DFT results

According to r2SCAN meta-GGA, B on Si's site next to Ge on Si's site in alpha-quartz SiO2 (P3221) (charge -1) has a Bader atomic charge at a single O site (distance to defect centre: 0.7 Å) of -1.38 e, a Bader atomic charge at a single O site (distance to defect centre: 2.0 Å) of -1.62 e, a Bader charge of one O atom 2.4 Å from the defect center (lower value of the 2 types at that distance) of -1.61 e, a net Bader charge of one oxygen atom located 2.4 Å from the center of the defect, for the higher-valued of 2 kinds of site there of -1.47 e, a Bader atomic charge at a single O site (distance to defect centre: 2.6 Å) of -1.61 e and a Bader atomic charge at a single O site (distance to defect centre: 2.7 Å) of -1.47 e.
According to r²SCAN on r²SCAN+rVV10 geometries, a C atom (in C4H10Ga; bonded to 2 H, C and Ga; one of 2 alike) of reacted GaEt3 (split into C4H10Ga (on O) and C2H5 (on Mo)) on Mo(110), with half a layer of O in threefold hollows (2×1) (coverage 0.89 per nm²) (remark: other products may be lower) has a Q_Bader of C (ground state) of -0.39 e, a QTAIM charge of C in the presence of the core hole, including the hole's charge of -1.15 e and a core-hole-induced increase in the adsorbate's Bader electron count (overestimates CT) of 0.38.
At the r²SCAN with HSE06 band edges level, Cl on a lattice site in diamond cubic elemental silicon (Fd-3m) (Δμi = 0 for all elements, relative to the elemental phases) (remark: not checked against measurements) shows a ΔHf (EF = E_VBM + Eg/2) of 2.48 eV and a most stable charge state with the Fermi level at midgap of 1 e.
According to PBE0-D3(BJ)//ωB97X-D3(BJ), the polar dissociation of an isolated SiF2(NH3) molecule to SiF2⁻ and NH3⁺ by electron impact (remark: not checked against measurements) has a reaction threshold energy from thermochemistry at 0 K of 10.29 eV.
At the HSE06 ΔSCF on r²SCAN+rVV10 geometries level, an F atom (in ClF, which has no bond to the surface; bonded to Cl; accepting an H bond from O) of reacted ClF3 (split into ClF2 (on Hf) and F (on Hf)) on hydroxylated monoclinic HfO2(-111) surface (2.3 terminal OH/nm², 2.3 bridging OH/nm²) (surface coverage 0.76 nm⁻²) (remark: its lab check passed, but had no case like this; other products may be lower; less sure, as electrons probably drifted into a level that the hole pulls down) shows a BE(F 1s) relative to E_vac of the surface prior to adsorption (single-line experimental calibration) of 690.39 eV.
At the ωB97M-V//ωB97X-D3(BJ) level, gaseous AlH3(NH3) (name: amminetrihydridoaluminium) (remark: not checked against measurements) shows a first vertical ionization energy of 10.03 eV and an adiabatic ionization energy of 8.90 eV.
According to r²SCAN+rVV10 on rescaled rev-vdW-DF2 geometries, boron diffusion from below toward the Cu(111) surface (2.0 B atoms/nm², from the most stable subsurface site within 2.15 Å of the surface to the most stable surface site) (remark: not checked against measurements) has an overall barrier height excluding zero-point energy of 0.95 eV.
At the DD-r²SCAN level, Re replacing Ga in β-gallia (lowest formation energy configuration for each q) (remark: the supercell may bias an open shell's anisotropy; not checked against measurements) shows a linear strain dependence of the formation energy under in-plane biaxial tension on (001), defect charge +2, Fermi level pinned at the valence band edge of -50 meV/% and a ∂E_form/∂ε for [100] uniaxial loading with free lateral relaxation, tensile strain positive, charge +2, Fermi energy at the VBM of 13 meV/%.
At the LAK on r²SCAN geometries level, an O vacancy (charge +1; the missing O was bonded to 4 Zn; nearest metals Zn at 1.9 Å, Zn at 2.1 Å, Zn at 2.3 Å, Zn at 2.4 Å and Zn at 3.4 Å) in amorphous ternary oxide containing indium and zinc in a mole ratio of 1 to 3 (remark: not checked against measurements; a learned potential made the glass; the structure isn't a minimum in HSE06; it may ionize in a larger cell; this form is never the stable one in HSE06) shows an RMS field spread σB of the whole In, Ga and H EPR hyperfine pattern about its center of gravity of 9.0 mT, a standard deviation of the full EPR spectrum due to In, Ga and H hyperfine splittings excluding the largest-contributing nucleus of 7.0 mT and a participation ratio P of the spin distribution (~150-atom cell, whole cell = 1) of 0.095.
According to B2GP-PLYP-D3(BJ)//ωB97X-D3(BJ), the gas-phase ion-pair formation e⁻ + GeMe(NH2) → GeMe⁺ + NH2⁻ + e⁻ (remark: not checked against measurements) has a reaction threshold energy from thermochemistry at 0 K of 10.08 eV.
At the transition-state theory on rev-vdW-DF2//r²SCAN+rVV10 level, the reaction N-H* + Hf(NMe2)4 → N-Hf(NMe2)3* + HNMe2 (Hf(NMe2)4 = tetrakis(dimethylamido)hafnium) at a full inhibitor layer of methanesulfonic acid (bound by MeSO3H + NH2* → CH3SO3* + NH3; 3.4 per nm²) on a-Si3N4 with an areal density of 4.3 per nm² for NH2 and 4.3 per nm² for NH (1.16 nm² supercell, gas pressure 10 Pa) (remark: not checked against measurements; its edge-sharing tetrahedra may be unusually reactive; one patch of a glass that a learned potential made; the slab has a lower form; with estimated vibrations) shows an Arrhenius activation energy for reaction from the adsorbed state (250 °C) of 2.40 eV, a log10 of the surface reaction rate constant relative to the adsorbed state, k in s⁻¹, T = 250 °C of -10.0 and a log10 of the reaction probability per surface collision at 250 °C of -28.3.
According to ωB97M-V//PBE0-D3(BJ), the gas-phase reaction [Sc(OSiMe3)3]2 → 2 Sc(OSiMe3)3 (remark: not checked against measurements) has a dissociation enthalpy at 298 K of 310.7 kJ/mol, a G(products) − G(reactants) at 298 K and 1 bar of 218 kJ/mol, a G(products) − G(reactants) at 500 K and 1 bar of 153 kJ/mol and a G(products) − G(reactants) at 700 K and 1 bar of 90 kJ/mol.
At the CCSD(T)//ωB97X-D3(BJ) level, the gas-phase dissociation InHMeCl → InHMe + Cl (remark: not checked against measurements) shows a BDE at 0 K of 4.27 eV.
According to LAK on r²SCAN geometries, an H atom (neighbours Ga at 1.58 Å (which has 3 O); nearest O at 2.44 and 2.61 Å) at an O vacancy holding one H (charge 0; as H on metal; the missing O was bonded to 1 In, 2 Ga and 1 Zn; nearest metals Ga at 1.8 Å, In at 2.5 Å, Ga at 2.6 Å, Zn at 2.6 Å and Zn at 3.3 Å) in amorphous InGaZnO4 of low density (5.53 g/cm³) (remark: not checked against measurements; a learned potential made the glass; it may ionize in a larger cell; this form is never the stable one in HSE06) has an isotropic hyperfine coupling a_iso(¹H) of 13.5 MHz, a principal ¹H hyperfine coupling constant of least magnitude of 11.7 MHz, an intermediate-magnitude principal value of the ¹H hyperfine tensor of 12.6 MHz and an A_max(¹H) (hyperfine principal value of largest magnitude) of 16.1 MHz.
According to HSE06 on r²SCAN+rVV10 geometries, Si-doped m-HfO2 (P21/c), 3.12 cat% Si (relaxed lattice parameters and positions (zero stress), one Hf31SiO64 SQS, no configurational averaging) (remark: not checked against measurements) has an energy relative to the polar o-phase (Pca2_1) of -68.4 meV per formula unit.
According to RPBE//rev-vdW-DF2, CH3CH2CH(ads) → CH3CH2C(ads) + H(ads) on the Ni(111) surface (remark: the saddle is mainly another motion than the bond's breaking) has a barrier height from the adsorbed reactant to the transition state of 0.16 eV.
According to r²SCAN+rVV10, the reaction Y-O + HF → Y-F + H-O of one molecule with one Y-O bond in Y2Si2O7 in non-crystalline form (for one 2.44 Å bond chosen as representative, with 7 O around the Y under attack and 1 Si plus 2 Y around the leaving O, at 102° and 136° to the bond) (remark: a learned potential made the glass) has a calculated band gap at Γ of the host cell before the molecule is added of 4.62 eV.
According to optB88-vdW//r²SCAN+rVV10, the reaction [C4H11O3P]* + Ru(tmm)(CO)3 → [C4H11O3P]Ru(tmm)(CO)2* + CO (Ru(tmm)(CO)3 = tricarbonyl(trimethylenemethane)ruthenium) at a full inhibitor layer of butylphosphonic acid (bound by BuPO3H2 + OH* → PC4H10O3* + H2O; 3.4 per nm²) on amorphous TiO2 with 4.1 OH/nm² (1.46 nm² supercell) (remark: not checked against measurements; an unconfirmed saddle; one patch of a glass that a learned potential made) has a transition-state energy relative to the separated reactants of 0.72 eV and an energy barrier with respect to the adsorbed state of 1.67 eV.
At the r²SCAN+rVV10 level, the (010) 180° DW in polar Pca21-phase Hf0.5Zr0.5O2 (with the tetragonal pattern reversed and the polar layers in register, which is locally Pbca, cations ordered in planes that alternate along c, at +1% biaxial strain across the polar axis) (remark: not checked against measurements) shows a wall energy of -9 mJ/m², a collective domain-wall motion barrier (one step, O crossing the cation plane) of 221.1 mJ/m², a field that removes the barrier for the whole wall to move at 0 K (with oxygen crossing the cation plane) of 14 MV/cm, a change in polarization across the wall, with oxygen crossing the cation plane of 136.8 μC/cm² and a dilatation normal to the domain wall of -3 pm.
According to harmonic transition-state theory on rev-vdW-DF2, the dissociation of adsorbed Si2H6 into adsorbed SiH3SiH2 and H on O-precovered Ru(0001) (11.8 O atoms per nm²) (surface cell area 1.02 nm²) (remark: this method missed its lab check on clean surfaces' barriers) has a log10 of the site-normalized backward rate constant in s⁻¹ at unit coverages, 300 °C of 7.1.
At the r²SCAN on HSE06 geometries level, the complex formed by an O vacancy and an O vacancy in m-zirconium oxide (charge -1, spin 1/2, on the O site with 4 Zr at a mean 2.21 Å and the O site with 4 Zr at a mean 2.21 Å, about Ci symmetry, nucleus: O with 3 Zr at 2.06 to 2.12 Å, 2.06 Å from the atom with the most spin, mean of 2 alike) (remark: in a test radical the isotropic part was over 25% off the all-electron value) shows an isotropic ¹⁷O hyperfine constant A_iso of 1.00 MHz and an A_dip(¹⁷O) (A∥ = A_iso + 2A_dip) of -1.60 MHz.
At the ωB97M-V//ωB97X-D3(BJ) level, gaseous HfCp (name: (cyclopentadienyl)hafnium) (remark: not checked against measurements; spin-contaminated) shows a first vertical ionization energy of 6.02 eV.
At the scalar-relativistic LDA level, an isolated pair of neutral Cd and I atoms (lowest electronic state found, head-on collision, by centre-of-mass energy) (remark: not checked against measurements) shows a minimum approach distance at an energy of 1000 eV of 0.729 Å and a minimum approach distance at an energy of 3000 eV of 0.526 Å.
At the RPBE on r²SCAN geometries level, an In atom dissolved interstitially in amorphous Ti42C17N41 (largest-void insertion with ionic relaxation, mean of the per-site values) (remark: not checked against measurements; a learned potential made the glass) shows a dissolution energy relative to bulk In of 1.67 eV.
At the transition-state theory on CCSD(T)//PBE0-D3(BJ) level, the gas-phase reaction TiH(NEt2)3 → Ti(NEt2)2 + HNEt2 (remark: not checked against measurements; the saddle lies below the separated products; the products need a change of spin) shows a log10 of the high-pressure-limit unimolecular rate constant k∞ in s⁻¹ at 200 °C of -9.6, a log10 of the high-pressure-limit unimolecular rate constant k∞ in s⁻¹ at 300 °C of -5.2 and a log10 of the high-pressure-limit unimolecular rate constant k∞ in s⁻¹ at 400 °C of -2.4.
According to optB88-vdW//rev-vdW-DF2, SiF* + H* → HF* + Si* on the mixed cobalt–silicon-terminated (100) surface of CoSi (remark: not checked against measurements) has a reaction energy relative to isolated adsorbed species, without coadsorbate interactions of 1.20 eV.
According to r2SCAN meta-GGA, W (wolfram) (Im-3m) (sheared along [11-1] on (123), cell otherwise free to relax) has a volume strain εV under 1.4% applied shear strain of 0.0 %, a volume strain εV under 3.5% applied shear strain of 0.1 %, a volume strain εV under 7% applied shear strain of 0.2 %, a volume strain εV under 10.5% applied shear strain of 0.5 %, a volume strain εV under 14% applied shear strain of 0.9 % and a volume strain εV under 17.5% applied shear strain of 1.4 %.
According to PBEsol ΔSCF on r²SCAN+rVV10 geometries, a Cl atom (in Cl3Hf; bonded to Hf; accepting an H bond from O; Cl-Hf 2.40 Å; one of 2 alike) of the adsorbed product of the step O-H* + HfCl4 → O-HfCl3* + HCl on hydroxylated α-Al2O3(0001), with 15.3 bridging OH per nm² (coverage 0.73 per nm²) (remark: its lab check passed, but had no case like this; the product may have lower forms) has a BE(Cl 2p3/2) relative to E_vac of the surface prior to adsorption (single-line experimental calibration) of 202.90 eV.
According to r2SCAN meta-GGA, V_O defect in the interface region of a-Al2O3 on a-In3GaZn2O8 (d = 0.1 Å from interface 1 into a-In3GaZn2O8, first shell 1 Al / 1 Ga / 1 In, EF = EV (a-In3GaZn2O8), μ ref. O2 molecule) (remark: one site in one model; not checked against measurements) has a formation energy, charge state +1 of 2.64 eV and a formation energy, charge state 0 of 4.27 eV.
According to DD-PBE0 on HSE06 geometries, C on La's site in hexagonal La2O3 (P-3m1) (charge +3, spin 1, about C1 symmetry, nucleus: O with 1 C at 1.28 Å and 3 La at 2.67 to 3.18 Å, 3.13 Å from the atom with the most spin) (remark: a lower, rearranged state exists; not fully relaxed; the sign means little, as η is near 1) has a ¹⁷O NQCC of 6.89 MHz.
According to ωB97M-V/SMD//B3LYP-D4 with no outer waters, aqueous [Cd(C2H3O2)(H2O)6]⁺ (pentagonal bipyramidal, singlet, ligand bound by 1 carboxyl O; ligand, in any protonation state: acetate) has a HOMO level of -10.295 eV, a LUMO energy (may be a diffuse state) of 0.337 eV, a continuum solvation free energy ΔG_solv of -374.0 kJ/mol and a μ about the COM of 15.74 D.
According to r²SCAN+rVV10, Y–Gd co-doped polar o-phase HfO2 (Pca2_1) with Y on 6.25% and Gd on 6.25% of cation sites, compensated by vacancies on 3.12% of O sites (relaxed lattice parameters and positions (zero stress), one Hf28Y2Gd2O62 SQS, no configurational averaging) has a ⟨Z*⟩ of Y of 3.96 e, a ⟨Z*⟩ of Hf of 5.13 e, a ⟨Z*⟩ of Gd of 3.98 e and a ⟨Z*⟩ of O of -2.57 e.